Computed values

Pm-3m VTc(111) on R-3m Ca2PI(0001) | r²SCAN+rVV10 | shortest interatomic distance across the interface 2.81 Å | interface dipole barrier -0.14 eV
bilayer with WSTe on top of WSSe | r²SCAN+rVV10 | areal binding energy 18.25 meV/Å² | interface spacing 3.796 Å | interfacial dipole step ΔV -0.056 eV
trigonal GeO₂(10-10) deposited on tetragonal Rb₂HgO₂(110) | r²SCAN+rVV10 with HSE06 band edges | valence band offset (film relative to the substrate) -1.66 eV | conduction band offset (film relative to the substrate) 0.38 eV
WIr₃/F-terminated diamond(100) | r2SCAN | interface energy -0.88 J/m²
Be(0001) deposited on β-YF3-type YF₃(111) | r²SCAN+rVV10 (remark: this method failed a lab check: a work of adhesion's change between two substrates) | interface separation energy 0.48 J/m² | min(W_sep, 2γ_metal) 0.48 J/m² | wetting angle θ 139 degrees
film of rhombohedral Ni₃Se₂(10-11) on orthorhombic Sb₂S₃(100) | r²SCAN+rVV10 with HSE06 band edges (remark: this method failed a lab check: a barrier's change between two metals on one substrate) | n-type Schottky barrier height 0.53 eV | p-type Schottky barrier height 1.26 eV
carbon replacing silicon at the interface between type-A CoSi₂(111) and Si(111), 1.95×10¹⁴ per cm² | HSE06 (remark: another sort of site lies lower; the contact is strongly strained; a lone dopant may differ; an idealized interface; the same calculation in r2SCAN failed its lab check) | energy on the substitutional site in the interior of Si relative to the main interface site 0.05 eV | energy difference ΔE (substitutional site in the 3rd Si atomic plane minus main interfacial site) 0.00 eV | E(Si site, bulk CoSi₂) − E(main interface site) 1.71 eV
cubic PbSe(100) on top of hexagonal LiO(10-12) | r²SCAN+rVV10 | work of separation per unit area 0.69 J/m² | shortest interatomic distance across the interface 2.45 Å | interface dipole barrier 0.41 eV